DFT results

compound & symmetry & system & experimental value & method & remark & conduction-band effective mass [mₑ] \\
\hline
CdSc$_{2}$SnO$_{6}$ & #146 & with the lattice vectors of MgSc$_{2}$SnO$_{6}$ & - & HSE & - & 0.42 \\
Li3PO4 & I-42m & - & - & GGA-PBEsol & - & 0.61 \\
HgSe & #62 & - & HgSe (zinc blende, F-43m): electron mass = 0.03 m_e & v2-sregTM & doubtful & 0.32 \\
Ti$_{3}$Ni$_{3}$PtP$_{4}$ & #8 & - & - & GGA-PBEsol & - & 1.94 \\
C$_{12}$H$_{10}$Cl$_{2}$HgN$_{2}$O$_{4}$ & #2 & (001) biaxial strain, ε$_{∥}$ = -4.5%, ε$_{⊥}$ = 0 & - & LDA & - & 4.44 \\
C$_{4}$F$_{6}$ & #166 & - & - & rVV10 & doubtful & 6.82 \\
HgCd$_{3}$Zn$_{4}$Te$_{8}$ & #160 & +3.6% shear deformation between [0001] and [1-100] & - & AK13 & - & 0.15 \\
Rb$_{3}$SbO$_{4}$ & #44 & with the lattice vectors of Cs$_{3}$SbO$_{4}$ & - & SCAN & - & 0.48 \\
Mg$_{2}$VO$_{3}$ & #71 & - & - & r²SCAN & - & 0.39 \\
KTlI$_{2}$ & #166 & at 6 gigapascals & - & N12 & doubtful & 0.32 \\
Au2SiSe3 & Cmc21 & - & - & WC & - & 0.39 \\
B$_{5}$P$_{2}$AsSb$_{2}$ & #44 & - & - & r2SCAN+D3(BJ) & - & 0.37 \\